Task: estimate the r²SCAN result for Ti2Co3Pt3(112) surface [Pmmm, no. 47].
Answer: work function φ 4.81 eV